Q: What does r2SCAN+SOC give for Ga$_4$IrRu$_2$Sr in #166?
A: The D(E) averaged from about 0.4 eV below to about 0.4 eV above E$_F$ is 0.490 states/eV per atom.

Task: estimate the r²SCAN result for an As atom occupying a Te lattice site (As$_\text{Te}$) (site 1 of 2) in ordered SnS$_{1.5}$Te$_{0.5}$ in #1 (sublattice concentration 1/4).
Answer: D(E) averaged from about 0.4 eV below to about 0.4 eV above E$_F$ 0.127 states/eV per atom

Q: What does HSE06+D3(BJ) give for a Ta atom occupying a W lattice site (Ta$_\text{W}$) (site 1 of 2) in MoW$_2$SnS$_8$ in #25 (sublattice concentration 1/4)?
A: The D(E) averaged from about 0.4 eV below to about 0.4 eV above E$_F$ is 0.203 states/eV per atom.

Task: estimate the LDA result for a neutral vacant Ga site (Va$_\text{Ga}$) (12-fold site) in Ga$_5$RhSc in #123 (28-atom host supercell).
Answer: D(E) averaged from about 0.4 eV below to about 0.4 eV above E$_F$ 0.340 states/eV per atom

Task: estimate the r²SCAN result for Nb4Co3Rh in Fmm2.
Answer: D(E) averaged from about 0.4 eV below to about 0.4 eV above E$_F$ 0.997 states/eV per atom

Task: estimate the PBEsol result for a Ga atom occupying an Au lattice site (Ga$_\text{Au}$) in AuZrGe$_2$ in #12 (sublattice concentration 1/8).
Answer: D(E) averaged from about 0.4 eV below to about 0.4 eV above E$_F$ 0.397 states/eV per atom

Q: What does r²SCAN give for Hf5ZrB3N2 in P1?
A: The D(E) averaged from about 0.4 eV below to about 0.4 eV above E$_F$ is 0.330 states/eV per atom and the mixing enthalpy with respect to C2/m Zr$_6$B$_3$N$_2$ and C2/m Hf$_6$B$_3$N$_2$ is 0.777 meV atom⁻¹.

Task: estimate the r²SCAN result for a neutral Ga-on-Al antisite (site 1 of 3) in Ca2CuGa3Al4 in P-4m2 (30-atom cell).
Answer: D(E) averaged from about 0.4 eV below to about 0.4 eV above E$_F$ 0.245 states/eV per atom

Task: estimate the BEEF-vdW result for ordered CSi$_{0.5}$Ge$_{2.5}$ in #6.
Answer: D(E) averaged from about 0.4 eV below to about 0.4 eV above E$_F$ 0.065 states/eV per atom and mixing enthalpy with respect to Pmmn CSi$_3$ and Pmmn CGe$_3$ 5.945 meV atom⁻¹

Task: estimate the r²SCAN result for P substituting for Bi (site 2 of 2) in Pd3Bi in Pmma (1 in 8).
Answer: D(E) averaged from about 0.4 eV below to about 0.4 eV above E$_F$ 0.493 states/eV per atom

Task: estimate the GFN1-xTB (tight binding) result for ordered Ge$_{0.5}$Si$_2$Sn$_{0.5}$C$_2$ in #8.
Answer: D(E) averaged from about 0.4 eV below to about 0.4 eV above E$_F$ 0.149 states/eV per atom

Task: estimate the mBEEF result for a Ta atom occupying a Nb lattice site (Ta$_\text{Nb}$) in NbHf$_3$N$_4$ in #166 (sublattice concentration 1/4).
Answer: D(E) averaged from about 0.4 eV below to about 0.4 eV above E$_F$ 0.315 states/eV per atom